Calculated properties

[PBEsol] GeTi2SnO8 (#160) (remark: doubtful: the cell and its end members may not have kept one structure): ΔE_mix vs. R3m GeTi3O8 and R3m GeSn3O8 = -10.59 meV per atom